Calculated properties

crystal, space group, functional, refractive index at long wavelengths, electronic permittivity, refractive index at 589 nm, birefringence at long wavelengths, birefringence at 589 nm, onset of direct absorption at 1 per μm [eV]
WFe4Sr5O15, No. 12, r2SCAN+U shifted to the HSE06 gap, 3.25, 10.5, 1.85, 0.780, 0.363, 0.74